DFT-r2SCAN run on K₄PtHf₄O₁₂ [P3̄m1] finished: compression modulus = 151 GPa
DFT-r2SCAN run on Sc₃ZnB₄ [Pmmm] finished: compression modulus = 140 GPa